[HISS] W replacing Ga near the interface of an amorphous HfO2 layer on amorphous InGaZnO4, at a depth of 1.4 Å in amorphous InGaZnO4 from interface 1 (remark: one site in one model; one charge is only metastable; the glass itself may hold the carrier): (+1/0) charge transition level above the a-InGaZnO4 VBM = 4.03 eV
[LAK with a full core hole on r2SCAN geometries] amorphous In-Ga-Zn-O (In:Ga:Zn = 2:1:2), mean spectrum of 56 random O atoms, without defects, with a broadening of 1 eV, energy calibration based on the measured peak position of ZnO (remark: such values missed their lab check; a learned potential made the glass): O K-edge absorption onset at a cross section of 0.25 Mb = 531.74 eV, intensity-weighted mean energy of the O K-edge absorption (528–548 eV) = 538.46 eV, O K-edge NEXAFS peak energy (sole peak) = 534.4 eV
[r2SCAN meta-GGA] amorphous Ga2O3 with one added Ni atom, cell average, taking the minimum-energy configuration from each cell (remark: not checked against measurements; a learned potential made the glass): (3+/2+) charge transition level above the VBM = 0.01 eV
[HSE06 on r2SCAN geometries] amorphous In-Ga-Zn oxide (In:Ga:Zn = 1:4:1), O atom (bonded to 1 In and 2 Ga; 3.00 Å from the defect) at an O vacancy (charge 0; the missing O was bonded to 3 Ga; nearest metals Ga at 1.5 Å, Ga at 1.7 Å, Ga at 2.5 Å, Ga at 3.3 Å and Ga at 3.5 Å) (remark: such values missed their lab check; a learned potential made the glass): ¹⁷O NMR quadrupolar coupling parameter C_Q = 5.46 MHz
[r2SCAN+rVV10] hydroxylated hexagonal La2O3(0001), with 10.0 OH per nm², C atom (bonded to H and 2 C) of intact adsorbed hexafluoroacetylacetone (enol), coverage 0.83 per nm² (remark: one of several forms of this termination; the surface is metastable, as it has a lower form; a bond of the surface opens): r(C-H) = 1.08 Å, d_min(C–C) = 1.36 Å, max. C-C bond distance = 1.51 Å, z coordinate relative to the highest non-hydrogen atom of the slab without adsorbate = 1.8 Å
[PBE0-D3(BJ)//ωB97X-D3(BJ)] gaseous LaCl3(CO), name: carbonyltrichlorolanthanum (remark: not checked against measurements): vertical IP = 10.49 eV, adiabatic ionization energy = 9.82 eV, vertical electron affinity EA_v = 0.92 eV, electron affinity (adiabatic) = 1.95 eV, first VDE of the corresponding monoanion = 2.72 eV
[harmonic transition-state theory on r2SCAN+rVV10//rev-vdW-DF2] reaction Ru(cymene)(tmm)* → Ru(CH2C(CH)CH2)(cymene)* + H* on Ru(0001) precovered with 7.5 CO per nm², 1.59 nm² cell, cymene: p-cymene, tmm: trimethylenemethane (remark: the same calculation in rev-vdW-DF2 missed its lab check on clean surfaces' barriers; a lower path may have been missed; may be too fast, as any rise to the separated fragments isn't counted): log10 of the forward rate constant in s⁻¹ at 200 °C = 10.7, log10 of the forward rate constant in s⁻¹ at 300 °C = 11.1, log10 of the forward rate constant in s⁻¹ at 400 °C = 11.4
[RPBE//r2SCAN+rVV10] initially bare α-MoO3(010), after adsorbing 1.5 HCl per nm², removal of one surface atom as H2O(g), 1.29 nm² cell (remark: not checked against measurements; an upper bound; the slab may be too thin): energy cost of removal at the easiest site found, with any ligands abstracted from the surface = 1.24 eV